the aqueous cleavage of the Ga-N bond of [Ga(OH)3-NH2]⁻ (a cluster model of GaN in an alkali) by water, 3 further explicit waters, in pure water, hydrolysis by LC-ωPBE-D3(BJ)/SMD//B3LYP-D4 (remark: this method missed its lab check; includes the metal's uptake of water; the metal may hold too few waters) -> ΔG_RC relative to isolated reactants (T = 25 °C) -29.8 kJ/mol, ΔG‡ (Ga–N cleavage, 25 °C, vs. separated reactants) -25.3 kJ/mol, relative free energy of the product complex (PC) at 25 °C, with the sum of the isolated reactants set to zero -38.9 kJ/mol
the aqueous cleavage of the Hf-O bond of Hf(OH)3-OAl(OH)2(H2O) (a cluster model of doped or mixed HfO2) by acid hydrolysis with H3O⁺, 3 further explicit waters, etchant at 1 mol/L, hydrolysis by PBE0-D3(BJ)/SMD//B3LYP-D4 (remark: this method missed its lab check; includes the metal's uptake of water; the metal may hold too few waters; forms with a further bridge, which can be much lower, were left out) -> ΔG_RC relative to isolated reactants (T = 25 °C) -81.3 kJ/mol, ΔG‡ (Hf–O cleavage, 25 °C, vs. separated reactants) -32.4 kJ/mol, relative free energy of the product complex (PC) at 25 °C, with the sum of the isolated reactants set to zero -65.9 kJ/mol
Si–Ge bond cleavage in Si(GeH3)(OH)2-GeH3 (a cluster model of SiGe) by H3PO4 in aqueous solution, 3 further explicit waters, etchant at 1 mol/L, associative path by LC-ωPBE-D3(BJ)/SMD//B3LYP-D4 (remark: this method missed its lab check) -> ΔG_RC relative to isolated reactants (T = 25 °C) 16.0 kJ/mol, ΔG_TS1 relative to the sum of the isolated reactants (Si–O bond making, T = 25 °C) 71.8 kJ/mol, relative free energy ΔG of the adduct IM1 at 25 °C (separated reactants taken as zero) 66.1 kJ/mol, Gibbs energy of the Si–Ge cleavage transition state (TS2) at 25 °C measured from the reactants at infinite separation 94.4 kJ/mol, ΔG of the second intermediate vs. separated reactants (bond broken, new group bound to the center, 25 °C) 74.8 kJ/mol, relative free energy of the product complex (PC) at 25 °C, with the sum of the isolated reactants set to zero -76.6 kJ/mol
the aqueous cleavage of the Zr-O bond of Zr(OH)3-OZr(OH)3 (a cluster model of ZrO2) by NH2OH (by its O), 3 further explicit waters, etchant at 1 mol/L, direct path with no adduct by PBE0-D3(BJ)/SMD//B3LYP-D4 (remark: this method missed its lab check; includes the metal's uptake of water; the metal may hold too few waters; forms with a further bridge, which can be much lower, were left out) -> ΔG_RC relative to isolated reactants (T = 25 °C) -58.1 kJ/mol, Gibbs energy of the transition state relative to the separated reactants (Zr-O forms and Zr-O breaks, 25 °C) -12.9 kJ/mol, relative free energy of the product complex (PC) at 25 °C, with the sum of the isolated reactants set to zero -35.6 kJ/mol
aqueous cleavage of the Si-O bond of Si(CH=CH2)(OH)2-OSiH3 (a cluster model of a low-k film or a silane's monolayer) by HF with H3O⁺, 3 further explicit waters, etchant at 1 mol/L, its parts already together, associative path by r2SCAN-D4/SMD//B3LYP-D4 (remark: this method missed its lab check) -> ΔG_RC relative to isolated reactants (T = 25 °C) 17.5 kJ/mol, ΔG‡(TS1) vs. separated reactants (Si–F formation + H transfer, 25 °C) 60.8 kJ/mol, relative free energy ΔG of the adduct IM1 at 25 °C (separated reactants taken as zero) 43.0 kJ/mol, TS2 free energy referenced to the free reactants (H-transfer step, T = 25 °C) 44.1 kJ/mol, ΔG(separated reactants → adduct Int2) at 25 °C 41.4 kJ/mol, relative free energy of the product complex (PC) at 25 °C, with the sum of the isolated reactants set to zero 10.7 kJ/mol
aqueous cleavage of the Si-H bond of Si(SiH3)3-H (a cluster model of silicon) by acid hydrolysis with H3O⁺, 3 further explicit waters, etchant at 1 mol/L, direct path with no adduct by LC-ωPBE-D3(BJ)/SMD//B3LYP-D4 (remark: this method missed its lab check; probably too high, as the hydronium must stay beside the bond) -> ΔG_RC relative to isolated reactants (T = 25 °C) 33.2 kJ/mol, transition-state Gibbs energy with respect to the separated reactants at 25 °C (Si-O bond forming, Si-H bond breaking, 3 hydrogen transfers) 136.7 kJ/mol, relative free energy of the product complex (PC) at 25 °C, with the sum of the isolated reactants set to zero 10.3 kJ/mol
splitting of Si(OH)3-OH at its Si-O bond by HCl with water as the solvent, 3 further explicit waters, etchant at 1 mol/L, its parts already together, associative path by LC-ωPBE-D3(BJ)/SMD//B3LYP-D4 (remark: this method missed its lab check) -> ΔG_RC relative to isolated reactants (T = 25 °C) 15.2 kJ/mol, Gibbs free energy of the first transition state (Si-Cl bond formation and 2 H transfers) relative to the separated reactants at 25 °C 59.0 kJ/mol, free energy of the adduct intermediate relative to the isolated reactants at 25 °C 56.1 kJ/mol, Gibbs energy of the Si–O cleavage transition state (TS2) at 25 °C measured from the reactants at infinite separation 76.2 kJ/mol, relative free energy of the product complex (PC) at 25 °C, with the sum of the isolated reactants set to zero 39.5 kJ/mol
aqueous oxidation of the Si-H bond of SiH(SiH3)2-H (a cluster model of silicon) by H2O2 with HCl, 3 further explicit waters, etchant at 1 mol/L, its parts already together, one-step oxidation by ωB97M-V/SMD//B3LYP-D4 (remark: this method missed its lab check) -> ΔG_RC relative to isolated reactants (T = 25 °C) 31.9 kJ/mol, relative free energy of the product complex (PC) at 25 °C, with the sum of the isolated reactants set to zero -396.9 kJ/mol